Computed values

Calculations on thermal ALD of MoSi2 on Si-terminated hexagonal MoSi2(10-11) from Mo(C6H6)2, then SiH3N(CH3)2 (doses: 10 Pa for 2 s then 100 Pa for 10 s, with 5 s purges) with a mean-field microkinetic model on r²SCAN+rVV10//rev-vdW-DF2 (worse than guessing on published processes) (remark: this model missed its lab check; the model has no sink for the precursor's carbon, so any that stays limits growth; no growth of MoSi2, with solid C favoured; that may be false, as this functional puts deposition too far uphill) yield a net GPC (Mo, 400 °C) of 0.00 atoms/nm² and a net GPC (Si, 400 °C) of 0.00 atoms/nm².
With a mean-field microkinetic model on optB88-vdW//rev-vdW-DF2 (worse than guessing on published processes), we obtain for thermal (plasma-free) ALD of Mo on Mo(111), MoCl4 + B2H6 chemistry (doses: 10 Pa for 2 s then 100 Pa for 10 s, with 5 s purges) (remark: this model missed its lab check; saturation is unsure, as dense layers rebuild the surface; self-limited growth) a net GPC (Mo, 400 °C) of 19 atoms/nm².